First-principles data

| crystal | symmetry | system | method | lattice constant a [Å] | lattice constant b [Å] | lattice constant c [Å] | mean distance from the doped site to its 4 nearest neighbours [Å] | change in volume per atom [%] |
|---|---|---|---|---|---|---|---|---|
| Cd4Hg4S5Te3 | Pm | In substituting for Cd (site 1 of 4), 1 in 8 | r²SCAN | 7.551 | 4.371 | 14.47 | 2.665 | 0.887 |